Simulation summary

Formula, Space group, Method, Heat of formation [eV atom⁻¹]
Sc6AsP2S3, C2/m, HSE06 hybrid DFT, -1.90